compound & case & method & remark & result \\
\hline
InGaZnO4 with an amorphous structure & In atom (bonded to 6 O; to 5 O without the defect; 3.92 Å from the defect) at an O vacancy (charge +2; the missing O was bonded to 1 In and 3 Zn; nearest metals Zn at 2.0 Å, In at 2.2 Å, Zn at 2.4 Å, Zn at 2.7 Å and Zn at 3.3 Å) & r²SCAN & such values missed their lab check, which had only other elements; a learned potential made the glass; includes a lasting rearrangement of the glass & quadrupole coupling C_Q of ¹¹⁵In 219 MHz; field-gradient asymmetry η 0.24 \\
In2O3 with an amorphous structure & In atom (bonded to 5 O and 1 H; to 6 O without the defect; 2.18 Å from the defect) at an O vacancy holding one H (charge +1; as H on metal; the missing O was bonded to 3 In; nearest metals In at 2.0 Å, In at 2.2 Å, In at 2.5 Å, In at 3.2 Å and In at 3.7 Å) & HSE06 on r2SCAN geometries & such values missed their lab check, which had only other elements; a learned potential made the glass & quadrupole coupling C_Q of ¹¹⁵In -181 MHz \\
a-InGaZnO (In:Ga:Zn = 3:1:1) & In atom (with a share of the trapped electrons; neighbours O at 2.24, 2.31, 2.34, 2.36 and 2.47 Å; nearest metal Zn at 3.04 Å; 3.02 Å from the defect) at interstitial H (charge -1; as a hydroxyl; nearest metals In at 2.7 Å, In at 2.7 Å, In at 3.0 Å, In at 3.3 Å and In at 3.5 Å) & HSE06 on r2SCAN geometries & such values missed their lab check, which had only other elements; a learned potential made the glass; it may ionize in a larger cell; metals trap two of the electrons, and in HSE06 such forms are almost never as stable as charge +1 & quadrupole coupling C_Q of ¹¹⁵In -180 MHz; field-gradient asymmetry η 0.77 \\